We ran r²SCAN on SrPbNb2O6 (Fm-3m) (remark: doubtful: the cell and its end members may not have kept one structure) and found that its energy of mixing from PbNbO3 and SrNbO3 in the Pm-3m structure is 0.291 meV/atom.